First-principles data

Si(100)-(2×1):Cl with Cl–Si–Si–Cl dimers, Zr atom (in C8H24N4Zr; bonded to 4 N, and to Cl of the surface) of reacted Zr(NMe2)4 (split into C6H18ClN3Zr (with Cl from the slab, with no bond to the surface) and C2H6N (on Si)), surface concentration Γ = 0.85 nm⁻²; r2SCAN ΔSCF on r2SCAN+rVV10 geometries (remark: its lab check passed, but had no case like this; its calibration, in a metal, may not carry over; other products may be lower; less sure for a transition metal in a compound); Zr 3d5/2 core-level binding energy (CLBE, from the surface's pre-adsorption vacuum level, aligned to one measured peak) 185.76 eV
Al₀.₆₇Sc₀.₃₃N in the flat-layer P6_3/mmc-type hexagonal structure (planarity imposed), 8.33% of cation sites occupied by B, lattice-matched in plane to wurtzite (0001), biaxially strained by +2%, one SQS supercell (Al₂₈Sc₁₆B₄N₄₈); r2SCAN (remark: not checked against measurements); energy relative to the wurtzite film 143.3 meV per formula unit
rutile TiO₂ (P4₂/mnm), oxygen vacancy next to titanium-site aluminum (V_O–Al_Ti), charge 0, spin 1/2, about C1 symmetry, nucleus: Ti with 6 O at 1.99 to 2.08 Å, with the most spin; r2SCAN on HSE06 geometries (remark: hardly checked against measurements for such a metal; the orbital term is left out, and may be large; in a test radical the isotropic part was over 25% off the all-electron value); axial component of the ⁴⁷Ti hyperfine tensor, (A∥ − a_iso)/2 9.04 MHz
unimolecular decomposition of NbF₂Cl₂(g) to NbF₂Cl(g) and Cl(g); r2SCAN-D4//ωB97X-D3(BJ) (remark: not checked against measurements); BDE(0 K) 4.23 eV
a-HfO₂ with an OH site density of 6.7 sites/nm², reaction O-H* + Hf(NMe2)4 → O-Hf(NMe2)3* + HNMe2 (Hf(NMe2)4 = tetrakis(dimethylamido)hafnium) at a full inhibitor layer of pyrrole (bound by pyrrole + OH* → C4H4N* + H2O; 3.3 per nm²), less one molecule per cell,, 1.19 nm² supercell; ωB97M-V//r2SCAN+rVV10 (remark: not checked against measurements; one patch of a glass that a learned potential made; the top may be a constrained point on the way into the layer); transition-state energy referenced to the reactants at infinite separation -1.24 eV; change in transition-state energy on inhibition, inhibited minus uninhibited, most favourable site on each surface 0.88 eV
one Ni atom on free-standing monolayer h-BN with a six-atom hole (one ring) whose 6 rim atoms each carry one H; HSE06+rVV10 on r2SCAN+rVV10 geometries (remark: not checked against measurements; the atom pulls one of the sheet's from its place; leaving the opening costs more); permeation barrier across the sheet, referenced to the landing site 0.59 eV
Y,Nb-codoped polar orthorhombic HfO₂ (Pca2₁) with 6.25% Y and 6.25% Nb on the cation sites, ε_biax = 0%, (001) film, one Hf₂₈Y₂Nb₂O₆₄ SQS, monodomain, axes: 1 long, 3 along P (P = 0 in fluorite); LDA (remark: not checked against measurements); stiffness tensor element c11 415 GPa; stiffness tensor element c22 409 GPa; stiffness tensor element c33 391 GPa; stiffness tensor element c23 138 GPa; stiffness tensor element c13 132 GPa; stiffness tensor element c12 168 GPa
amorphous Si3N4 with 4.3 NH2 and 4.3 NH per nm², reaction N-H* + Hf(NMe2)4 → N-Hf(NMe2)3* + HNMe2 (Hf(NMe2)4 = tetrakis(dimethylamido)hafnium), 1.16 nm² cell, gas at 10 Pa; transition-state theory on r2SCAN+rVV10 (remark: this method missed its lab check on sticking probabilities; crowded by its periodic images; includes a surface proton's move; its edge-sharing tetrahedra may be unusually reactive; one patch of a glass that a learned potential made; the adsorbed molecule has a nearly broken bond; the slab has a lower form); log10 of the net rate per site in s⁻¹ at 150 °C, for this reaction in the absence of competing ones 3.3; log10 of the net rate per site in s⁻¹ at 250 °C, for this reaction in the absence of competing ones 1.8; log10 of the net rate per site in s⁻¹ at 350 °C, for this reaction in the absence of competing ones 0.5; log10 of the net rate per site in s⁻¹ at 450 °C, for this reaction in the absence of competing ones -0.4
second intermediate in the aqueous cleavage of the Ge-O bond of Ge(OH)2F-OGe(OH)3 (a cluster model of GeO2) by H2O2 (keeping its O-O bond), 3 further explicit waters, etchant at 1 mol/L, associative path; at this point: adduct; B3LYP-D4/C-PCM; internuclear distance of the scissile Ge–O bond to the leaving group 1.958 Å
fully strained (unrelaxed in-plane) epitaxial Rh layer on Mo(100); r2SCAN+rVV10 (remark: this method missed its lab check on wetting; the slab's magnetism may be an artefact; a stack has a lower form in a 2×2 cell); layer-resolved formation energy per atom, ML 2, relative to unstrained bulk metal 0.40 eV; layer-resolved formation energy per atom, ML 3, relative to unstrained bulk metal 0.29 eV
wurtzite GaN, interstitial hydrogen next to a nitrogen vacancy (Hᵢ–V_N), charge 0, Cs symmetry, local vibrational mode: the 3rd highest of 3, a bend or wag of H across its bonds to Ga and Ga; HSE06 at r2SCAN's lattice; ν_harm 806 cm-1
a-InGaZnO (In:Ga:Zn = 4:1:1), O atom (bonded to 3 In and 1 Zn at 1.92 to 2.30 Å), non-defective cell, melt-quench realization 2; r2SCAN with semicore states (remark: such values missed their lab check; a learned potential made the glass); NQCC C_Q for ¹⁷O -0.90 MHz
the reaction Al(CH3CH(CH2)CH3)2(Cp)* → Al(CH3CH(CH2)CH3)2* + (Cp)* on Al/Ni-terminated NiAl(110); RPBE//rev-vdW-DF2 (remark: no saddle, as the path falls straight to the products; the top lies below the separated reactants or products); maximum energy along the proposed reaction path, relative to the gas-phase reactant 0.78 eV
antipolar orthorhombic (Pbca) HfO2 with Sr on 3.12% of the cation sites and compensating vacancies on 1.56% of the O sites, clamped to the polar phase's (111) plane at -3% biaxial strain, in its own lowest orientation, one quasi-random Hf31SrO63 cell; HSE06 on r2SCAN+rVV10 geometries (remark: not checked against measurements); total energy difference with respect to the Pca2_1 ferroelectric film -29.4 meV per formula unit
isolated slab with 4 metal-atom layers built from bulk P42/nmc ZrO₂ in the (110) orientation, indexing cell: 3.6 × 3.6 × 5.2 Å, adsorbates: none, symmetry: constrained; one-shot HSE06 on r2SCAN+rVV10 orbitals and geometries (remark: not checked against measurements); parent bulk phase energy with the monoclinic (P21/c) bulk set to zero 96.6 meV per cation
the reaction Zn(C2H5)2* + MoO2Br2* → Zn(C2H5)2Br* + MoO2Br* on Mo(110); harmonic transition-state theory on optB88-vdW//rev-vdW-DF2 (remark: the same calculation in rev-vdW-DF2 missed its lab check on barriers; no saddle, and the path may rise further; a reactant or product has no intact minimum); log10 of the site-normalized forward rate constant in s⁻¹ at unit coverages, 200 °C 3.3; log10 of the site-normalized forward rate constant in s⁻¹ at unit coverages, 300 °C 4.8; log10 of the site-normalized forward rate constant in s⁻¹ at unit coverages, 400 °C 5.8